Calculated properties

When the aqueous cleavage of the In-O bond of In(OH)2(H2O)-OZn(OH)(H2O)2 (a cluster model of an oxide of In, Ga, Zn or Sn, such as IGZO or ITO) by HF with H3O⁺ (3 further explicit waters, etchant at 1 mol/L, its parts already together, a path on which the metal first binds the new group) is calculated with ωB97M-V/SMD//B3LYP-D4 (remark: this method missed its lab check; in ωB97M-V/SMD it lies below a neighboring minimum, so is no barrier from that side; includes the metal's uptake of water; the metal may hold too few waters; forms with a further bridge, which can be much lower, were left out), the ΔG(TS3, In–O cleavage) vs. separated reactants at 25 °C is -77.1 kJ mol⁻¹.